Calculated properties

formula & case & functional & remark & result \\
\hline
polar o-phase (Pca21) Hf$_{0.5}$Zr$_{0.5}$O$_{2}$ (010) film with 6 layers of metal ions and vacuum on both sides & c-axis polarization, plane-by-plane Hf/Zr alternation, top and bottom each with 1 × (2 Cl in place of one O) per 27 Å² cell & r2SCAN+rVV10 & not checked against measurements & mean cation–anion bond length in cation layer 1 (numbered from the surface, average of the two faces) 2.210 Å; mean cation–anion bond length in cation layer 2 (numbered from the surface, average of the two faces) 2.141 Å; mean cation–anion bond length in cation layer 3 (numbered from the surface, average of the two faces) 2.140 Å \\
a free-standing (100) film of 6 cation layers cut from non-polar orthorhombic (Pbcn) ZrO2 & indexed on a 5.0 × 5.6 × 5.2 Å cell, at -1.5% biaxial strain, bare & r2SCAN+rVV10 & not checked against measurements; the Pbcn crystal isn't quite a minimum; the film left that phase as it relaxed, and what it became depends on the search & mean cation–anion bond length in cation layer 1 (numbered from the surface, average of the two faces) 2.088 Å; mean cation–anion bond length in cation layer 2 (numbered from the surface, average of the two faces) 2.141 Å; mean cation–anion bond length in cation layer 3 (numbered from the surface, average of the two faces) 2.144 Å \\
freestanding (101)-oriented tetragonal HfO$_{2}$ (P42/nmc) thin film with a thickness of 6 cation layers & indexing cell 3.6 Å × 3.6 Å × 5.2 Å, H$_{2}$O uptake of 2 per 45 Å² per side & r2SCAN+rVV10 & not checked against measurements; sensitive to the arrangement of H & avg. bond length (cation layer no. 1 from the higher-vacuum-level surface) 2.114 Å; avg. bond length (cation layer no. 2 from the higher-vacuum-level surface) 2.119 Å; avg. bond length (cation layer no. 3 from the higher-vacuum-level surface) 2.133 Å; avg. bond length (cation layer no. 4 from the higher-vacuum-level surface) 2.137 Å; avg. bond length (cation layer no. 5 from the higher-vacuum-level surface) 2.121 Å; avg. bond length (cation layer no. 6 from the higher-vacuum-level surface) 2.114 Å \\